Formula	System	Theory	Remark	Result
BF$_{3}$ on clean AlN(10$\bar{1}$0)	molecular adsorption, coverage 1.08 nm⁻²	rev-vdW-DF2//r²SCAN+rVV10	not checked against measurements; at best metastable, as a reacted form is lower in r2SCAN+rVV10; a bond of the surface opens	energy of adsorption, negative when adsorption is favorable -0.29 eV
CH$_{3}$ precursor or reactant on an unpassivated monoclinic HfO$_{2}$($\bar{1}$11) surface	molecular adsorption, coverage 0.76 nm⁻²	HSE06-D3//r²SCAN+rVV10	not checked against measurements	energy of adsorption, negative when adsorption is favorable -0.51 eV
Si-terminated hexagonal MoSi$_{2}$(10$\bar{1}$1) with adsorbed MoBr$_{3}$	-	rev-vdW-DF2	this method missed its lab check; the surface itself rearranges; some starts fell apart, so it may be short-lived	E$_{ad}$ (negative = bound) -4.08 eV; formation energy (reference species: Mo(s), HBr(g), H$_{2}$(g)) -3.20 eV
CF4 adsorbed on Si(111), with one Cl on each top Si atom	coverage 0.87 per nm², intact	ωB97M-V//r²SCAN+rVV10	not checked against measurements	energy of adsorption, negative when adsorption is favorable -0.15 eV
AlH3(N(CH3)3) adsorbed on Al/Sc-terminated Al3Sc(111) precovered with 5.2 I per nm²	1.16 nm² cell	r²SCAN+rVV10//rev-vdW-DF2	the same calculation in rev-vdW-DF2 missed its lab check on clean surfaces; the layer rearranges into a higher form than its reference, and a lower one may exist	E$_{ad}$ (negative = bound) -1.26 eV
Ta(NtBu)(NEt2)3 adsorbed on Ge(100)-(2×1), with one OH and one H on each dimer, and every OH on the same side of the row	molecular adsorption, coverage 0.39 nm⁻²	rev-vdW-DF2//r²SCAN+rVV10	not checked against measurements; at best metastable, as a reacted form is lower in r2SCAN+rVV10	energy of adsorption, negative when adsorption is favorable -1.01 eV
O$_{3}$ adsorbed on GaAs(110) with one OH on each top Ga and one H on each top As	molecular adsorption, coverage 0.74 nm⁻²	rev-vdW-DF2//r²SCAN+rVV10	not checked against measurements; the surface is metastable, as it has a lower form; at best metastable, as a reacted form is lower in r2SCAN+rVV10; a bond of the surface opens	energy of adsorption, negative when adsorption is favorable -1.72 eV
AlCl3 adsorbed on Al-terminated γ-TiAl(110) precovered with 3.7 CH3CH(CH3)O per nm²	lateral cell area: 1.37 nm²	optB88-vdW//rev-vdW-DF2	the same calculation in rev-vdW-DF2 missed its lab check on clean surfaces; the layer rearranges into a higher form than its reference, and a lower one may exist; an adsorbed state may be short-lived; the search may have missed a lower arrangement of the layer	E$_{ad}$ (negative = bound) -1.75 eV; adsorption energy difference from the bare surface (positive if weaker) 0.25 eV
N$_{2}$ adsorbate on Ni$_{2}$Al$_{3}$(10$\bar{1}$1), Al-terminated	-	optB88-vdW//rev-vdW-DF2	the same calculation in rev-vdW-DF2 missed its lab check	E$_{ad}$ (negative = bound) -1.35 eV; formation energy ΔE$_{f}$ with respect to gaseous NH$_{3}$ and H$_{2}$ 0.20 eV
HCl on the Si-terminated tetragonal WSi$_{2}$(112) surface at an initial N coverage of 7.2 atoms/nm²	lateral cell area: 1.24 nm²	RPBE//rev-vdW-DF2	the same calculation in rev-vdW-DF2 missed its lab check on clean surfaces; the surface itself rearranges; an adsorbed state may be short-lived	E$_{ad}$ (negative = bound) 0.01 eV; adsorption energy difference from the bare surface (positive if weaker) -0.01 eV
Zr(NEtMe)4 adsorbed on hydroxylated bixbyite Y2O3(111), with 3.1 bridging OH per nm²	coverage 0.52 per nm², intact	RPBE-D3//r²SCAN+rVV10	not checked against measurements	energy of adsorption, negative when adsorption is favorable -1.77 eV
PH3 adsorbed on Al/Cu-terminated η2-CuAl(001) (axes b < c < a)	-	rev-vdW-DF2	this method missed its lab check	E$_{ad}$ (negative = bound) -0.68 eV
RuCl4 adsorbed on the CH3-precovered Al-terminated RuAl(100) surface (6.5 CH3/nm²)	simulation cell of 1.07 nm² in the surface plane	rev-vdW-DF2	this method missed its lab check on clean surfaces; the layer rearranges into a higher form than its reference, and a lower one may exist	E$_{ad}$ (negative = bound) -2.72 eV; adsorption energy difference from the bare surface (positive if weaker) 4.12 eV
N$_{2}$ adsorbed on CH$_{2}$CHCHCH$_{2}$-precovered Mo(110) with 1.8 CH$_{2}$CHCHCH$_{2}$ per nm²	lateral cell area: 1.12 nm²	RPBE//rev-vdW-DF2	the same calculation in rev-vdW-DF2 missed its lab check on clean surfaces; the layer has a lower arrangement that the search missed	E$_{ad}$ (negative = bound) -0.78 eV; adsorption energy difference from the bare surface (positive if weaker) -0.01 eV
RuCl2(CO)3 on B-precovered Ru(0001) (23.9 B/nm²)	simulation cell of 1.59 nm² in the surface plane	RPBE//rev-vdW-DF2	the same calculation in rev-vdW-DF2 missed its lab check on clean surfaces; an adsorbed state may be short-lived; the search may have missed a lower arrangement of the layer	E$_{ad}$ (negative = bound) -1.51 eV
CH3 adsorbed on Si-terminated NiSi2(111) precovered with 3.5 CH3 per nm²	1.15 nm² cell	rev-vdW-DF2	this method missed its lab check on clean surfaces	E$_{ad}$ (negative = bound) -2.52 eV; adsorption energy difference from the bare surface (positive if weaker) 0.19 eV
CH$_{4}$ on CH$_{3}$-covered, Al-terminated Al$_{3}$Ti(110) (CH$_{3}$ coverage 8.6 nm⁻²)	lateral cell area: 1.4 nm²	rev-vdW-DF2	this method missed its lab check on clean surfaces; the surface itself rearranges; the layer rearranges into a lower form than its reference; an adsorbed state may be short-lived; the layer has a lower arrangement that the search missed; the layer is metastable	E$_{ad}$ (negative = bound) -0.14 eV; adsorption energy difference from the bare surface (positive if weaker) -0.01 eV
adsorbed CO on 4H-SiC(000$\bar{1}$):H with every surface C site bearing one H	molecular adsorption, coverage 1.02 nm⁻²	RPBE-D3//r²SCAN+rVV10	not checked against measurements	energy of adsorption, negative when adsorption is favorable -0.13 eV
Ir(EtCp)(chd) adsorbed on Ir(111) precovered with 5.6 CO per nm²	1.61 nm² cell, chd: 1,3-cyclohexadiene	optB88-vdW//rev-vdW-DF2	the same calculation in rev-vdW-DF2 missed its lab check on clean surfaces	E$_{ad}$ (negative = bound) -1.42 eV; adsorption energy difference from the bare surface (positive if weaker) -0.03 eV
(1,3-cyclohexadiene)(methylcyclopentadienyl)iridium adsorbed on bare Cu(111)	coverage 0.67 per nm², intact	vdW-DF2	the same calculation in r2SCAN+rVV10 missed its lab check; partly dissociated, with a bond stretched by over 18%	energy of adsorption, negative when adsorption is favorable -0.25 eV
CoCp2 adsorbed on GaN(0001), with NH2 on three in four of the top Ga atoms and NH3 on the rest	molecular adsorption, coverage 0.95 nm⁻²	RPBE-D3//r²SCAN+rVV10	not checked against measurements; the slab has an unscreened polarization field	energy of adsorption, negative when adsorption is favorable -0.42 eV
Rh(C$_{2}$H$_{4}$)$_{2}$(2,4-pentanedionate) adsorbed on Rh(111) with a precoverage of 5.1 C$_{2}$H$_{5}$ per nm²	1.57 nm² cell, acac: acetylacetonate	optB88-vdW//rev-vdW-DF2	the same calculation in rev-vdW-DF2 missed its lab check on clean surfaces	E$_{ad}$ (negative = bound) -0.96 eV
pyridine adsorbed on hydroxylated α-Al2O3(0001), with 5.1 terminal OH and 5.1 bridging OH per nm²	molecular adsorption, coverage 0.73 nm⁻²	RPBE-D3//r²SCAN+rVV10	not checked against measurements; a bond of the surface opens	energy of adsorption, negative when adsorption is favorable -1.21 eV
Ni(CO)$_{4}$ on H-precovered (7.6 nm⁻²) Ni-terminated δ-Ni$_{2}$Si(100), b<a<c	lateral cell area: 1.05 nm²	rev-vdW-DF2	this method missed its lab check on clean surfaces; the layer rearranges into a higher form than its reference, and a lower one may exist; an adsorbed state may be short-lived; it may split as it lands	E$_{ad}$ (negative = bound) -1.84 eV; adsorption energy difference from the bare surface (positive if weaker) 0.19 eV
Rh(CH$_{2}$CHCH$_{2}$)(CO)$_{2}$ adsorbed on a MnP-type RhSi(011) slab (axes b < a < c), Si-terminated and precovered with 12.6 H per nm²	lateral cell area: 1.58 nm²	rev-vdW-DF2	this method missed its lab check on clean surfaces; the layer rearranges into a higher form than its reference, and a lower one may exist	E$_{ad}$ (negative = bound) -1.69 eV; adsorption energy difference from the bare surface (positive if weaker) 1.14 eV
SiH$_{4}$ adsorption on the Ru/Si-terminated CsCl-type RuSi(110) surface bearing 12.3 F per nm²	lateral cell area: 0.97 nm²	RPBE//rev-vdW-DF2	the same calculation in rev-vdW-DF2 missed its lab check on clean surfaces; the surface itself rearranges; the layer rearranges into a lower form than its reference; an adsorbed state may be short-lived; only a state on top of the layer, and a chemisorbed one may have been missed; it may split as it lands; the layer has a lower arrangement that the search missed; may include a further rebuilding of the surface	E$_{ad}$ (negative = bound) 0.16 eV
I adatom on Cl-precovered, Si-terminated TaSi$_{2}$(10$\bar{1}$2) (9.2 Cl/nm²)	lateral cell area: 1.53 nm²	RPBE//rev-vdW-DF2	the same calculation in rev-vdW-DF2 missed its lab check on clean surfaces; the surface itself rearranges; the layer has a lower arrangement that the search missed; may include a further rebuilding of the surface; the layer is metastable	E$_{ad}$ (negative = bound) -0.36 eV; adsorption energy difference from the bare surface (positive if weaker) 1.68 eV
SiH$_{3}$F surface species on NiSi(010) with Ni and Si in the outermost layer (axis lengths b < a < c)	-	RPBE//rev-vdW-DF2	the same calculation in rev-vdW-DF2 missed its lab check	E$_{ad}$ (negative = bound) -0.30 eV; E$_{f}$ [HF(g)/SiH$_{4}$(g)/H$_{2}$(g) reference] -1.28 eV
EtSH adsorbed on bare anatase TiO2(001)	molecular adsorption, coverage 0.78 nm⁻²	RPBE-D3//r²SCAN+rVV10	not checked against measurements; the real surface's reconstruction is left out; the surface is metastable, as it has a lower form; at best metastable, as a reacted form is lower in r2SCAN+rVV10; a bond of the surface opens	energy of adsorption, negative when adsorption is favorable -1.03 eV
CO2 adsorbed on Al-terminated NiAl(100)	-	RPBE//rev-vdW-DF2	the same calculation in rev-vdW-DF2 missed its lab check	E$_{ad}$ (negative = bound) -1.32 eV; E$_{f}$ [H$_{2}$O(g)/CH$_{4}$(g)/H$_{2}$(g) reference] 0.70 eV
NH$_{2}$ adsorbate on fluorinated MgO(111), σ(bridging F) = 13.1 nm⁻²	molecular adsorption, coverage 1.09 nm⁻²	RPBE-D3//r²SCAN+rVV10	not checked against measurements	energy of adsorption, negative when adsorption is favorable -0.13 eV
Si$_{2}$H$_{6}$ on CoSi$_{2}$(111), Si termination, precovered with 2.7 (Cp) per nm²	lateral cell area: 1.49 nm²	rev-vdW-DF2	this method missed its lab check on clean surfaces; the search may have missed a lower arrangement of the layer	E$_{ad}$ (negative = bound) -0.36 eV